First-principles data

At the DFT (r2SCAN) level, the (116) surface plane of Cu10Cd3Zn2Sn5S20 in C2 (remark: may be polar) shows an E_surf of 0.51 J/m².
According to DFT (r2SCAN), the (001) surface plane of Cu2HgSiTe3Se in Cm has an E_surf of 0.30 J/m².
At the r2SCAN+rVV10 level, the (30-2) surface plane of AlSbI6 in P2_1/m shows an E_surf of 0.09 J/m².
At the r2SCAN+rVV10 level, the (111) surface of Au2GeTe2S in Cmc21 shows an E_surf of 0.26 J/m².